Task: estimate the r²SCAN result for the point defect Au_Ti in Ti₂CN (I4₁/amd, no. 141) (chemically ordered alloy) (remark: not checked against measurements).
Answer: solution energy (against bulk Au and bulk Ti) 8.23 eV

Task: estimate the r²SCAN result for C bound to a monovacancy in Ta (tantalum metal) (P4₂/mnm, no. 136) (the lowest of the inequivalent Ta sites, C next to 7 Ta, host Ta displaced off the lattice sites, including the vacancy's formation, C taken from diamond) (remark: not checked against measurements).
Answer: solution energy (without zero-point energy) 1.99 eV

Task: estimate the PBEsol on r2SCAN geometries result for the point defect Znᵢ in WC (tungsten monocarbide) (P-6m2, no. 187) (remark: not checked against measurements).
Answer: solution energy (against bulk Zn) 7.35 eV

Q: What does optB86b-vdW on r2SCAN geometries give for the point defect Cd_Ti in TiAl₃ (titanium trialuminide) (I4/mmm, no. 139) (remark: not checked against measurements)?
A: The solution energy (against bulk Cd and bulk Ti) is 2.69 eV.

Task: estimate the r²SCAN result for Ir interstitial in a-GeSe₂ (total charge +1, EF halfway between the band edges, sample mean over cells with the metal at each cell's lowest-energy site) (remark: not checked against measurements; a learned potential made the glass; the guest binds to a flaw of the glass in some cells).
Answer: solution energy (against bulk Ir) -0.41 eV and solution energy (against a free Ir atom) -7.51 eV

Task: estimate the optB86b-vdW on r2SCAN geometries result for the point defect Mo_Ir in IrO₂ (iridium dioxide) (P4₂/mnm, no. 136) (element-rich limits at μi = μi(pure element) or where a vacancy formation energy reaches zero, other compounds neglected) (remark: not checked against measurements).
Answer: solution energy (Ir-rich, Mo from bulk Mo) -3.14 eV and solution energy (O-rich, Mo from bulk Mo) -5.97 eV

Q: What does PBEsol on rescaled r2SCAN geometries give for S bound to the Mo vacancy in MoSi₂ (moly disilicide) (I4/mmm, no. 139) (S coordination: 5 Si, incl. E_f(V_Mo) vs. elemental Mo, S source: H₂S, H₂ released) (remark: not checked against measurements; vacancy energies converge slowly with the cell's size in this crystal)?
A: The solution energy (without zero-point energy) is 5.35 eV and the solution energy (with zero-point energy from r2SCAN) is 5.26 eV.

Task: estimate the PBEsol on r2SCAN geometries result for the point defect Sb_Ni in Ni₂Al₃ (P-3m1, no. 164) (remark: not checked against measurements; may not be converged with the cell's size).
Answer: solution energy (against bulk Sb and bulk Ni) 3.40 eV

Q: What does PBEsol on rescaled r2SCAN geometries give for the point defect Cᵢ in Ta₄N₃ (I4/mmm, no. 139) (lowest-energy site, C coordinated by 6 Ta, relative to C in diamond) (remark: not checked against measurements)?
A: The solution energy (without zero-point energy) is -0.49 eV.

Q: What does PBE0-D3(BJ) on r2SCAN+rVV10 geometries give for one Kr atom in non-crystalline Al₃O₃N (deepest energy well in a single cell, centered 2.11 Å from the closest atom of the undisturbed matrix, with a closest contact of 2.55 Å between Kr and O) (remark: not checked against measurements; a learned potential made the glass)?
A: The solution energy (from the free gas, negative if bound) is 2.65 eV.

Task: estimate the PBEsol on rescaled r2SCAN geometries result for Cl trapped at a vacancy of C in TiC (Fm-3m) (Cl next to 6 Ti and 12 C, including the vacancy's formation, Cl taken from Cl2 gas, removed C referred to the pure element) (remark: not checked against measurements).
Answer: solution energy (without zero-point energy) 0.35 eV and solution energy (with zero-point energy from r2SCAN) 0.40 eV

Q: What does r²SCAN give for Ni interstitial in a-HfSiO₄ (total charge +1, EF halfway between the band edges, sample mean over cells with the metal at each cell's lowest-energy site) (remark: not checked against measurements; a learned potential made the glass)?
A: The solution energy (against bulk Ni) is 0.98 eV and the solution energy (against a free Ni atom) is -3.61 eV.

Q: What does optB86b-vdW on r2SCAN geometries give for Ru on Nb's site in NbSi2 (P6222) (rich limits set by the pure elements or spontaneous vacancies, ignoring other compounds) (remark: not checked against measurements)?
A: The solution energy (Nb-rich, Ru from bulk Ru) is 0.82 eV and the solution energy (Si-rich, Ru from bulk Ru) is -0.78 eV.

Q: What does PBE0-D3(BJ) on r2SCAN+rVV10 geometries give for one triplet O2 molecule in non-crystalline GeS₂ (deepest energy well in a single cell, centered 3.28 Å from the closest atom of the undisturbed matrix, with a closest contact of 3.02 Å between O and Ge) (remark: not checked against measurements; a learned potential made the glass; the search can miss sites where the gas takes an electron or reacts)?
A: The solution energy (from the free gas, negative if bound) is -0.14 eV.

Task: estimate the optB86b-vdW on r2SCAN geometries result for the point defect Rh_Hf in HfB₂ (hafnium diboride) (P6/mmm, no. 191) (remark: not checked against measurements; may not be converged with the cell's size).
Answer: solution energy (against bulk Rh and bulk Hf) 4.74 eV

Task: estimate the PBEsol on rescaled r2SCAN geometries result for interstitial B in WN (Pm-3m) (most stable site, B next to 6 W, B taken from α-rhombohedral B) (remark: not checked against measurements).
Answer: solution energy (without zero-point energy) -0.21 eV

Q: What does optB86b-vdW on r2SCAN geometries give for the point defect Rh_Si in NiSi (nickel monosilicide) (Pnma, no. 62) (remark: not checked against measurements; may not be converged with the cell's size)?
A: The solution energy (against bulk Rh and bulk Si) is 1.61 eV.

Task: estimate the r²SCAN result for Mo interstitial in a-Ru₅₀Ti₅₀ (optimized from starting points in the largest free-volume pockets, avg. over sites) (remark: not checked against measurements; a learned potential made the glass).
Answer: solution energy (against bulk Mo) 0.93 eV

Q: What does HSE06 on r2SCAN geometries give for an added Mo atom in a-SiN:H (H content 20 at.%) (total charge +1, EF halfway between the band edges, sample mean over cells with the metal at each cell's lowest-energy site) (remark: not checked against measurements; the glass is a bond-switching model)?
A: The solution energy (against a free Mo atom) is -2.94 eV.

Q: What does r2SCAN+rVV10 on rescaled r2SCAN geometries give for the point defect Bᵢ in NbC (niobium(IV) carbide) (Fm-3m, no. 225) (energetically preferred site, B with 3 C and 1 Nb neighbors, B₂H₆ as the B source, H₂ released) (remark: not checked against measurements; the defect's cell may have distorted, which slightly raises its energy)?
A: The solution energy (without zero-point energy) is 3.31 eV and the solution energy (with zero-point energy from r2SCAN) is 3.00 eV.

Task: estimate the optB86b-vdW on r2SCAN geometries result for the point defect Naᵢ in Mo₃Si (trimolybdenum silicide) (Pm-3n, no. 223) (remark: not checked against measurements).
Answer: solution energy (against bulk Na) 9.29 eV

Q: What does HSE06 on r2SCAN geometries give for one additional La atom in a densified amorphous SiO₂ network (total charge +2, EF halfway between the band edges, sample mean over cells with the metal at each cell's lowest-energy site) (remark: not checked against measurements; the glass is a bond-switching model)?
A: The solution energy (against a free La atom) is -4.94 eV.

Task: estimate the PBEsol on rescaled r2SCAN geometries result for B bound to the N vacancy in Ti₂N (dititanium nitride) (P4₂/mnm, no. 136) (B coordinated by 6 Ti, vacancy formation energy included, referenced to α-rhombohedral B and elemental N) (remark: not checked against measurements).
Answer: solution energy (without zero-point energy) 3.41 eV

Task: estimate the RPBE on r2SCAN geometries result for the point defect Snᵢ in TaN (tantalum mononitride) (P-62m, no. 189) (remark: not checked against measurements; may not be converged with the cell's size; it pushes an atom of N off its site).
Answer: solution energy (against bulk Sn) 10.96 eV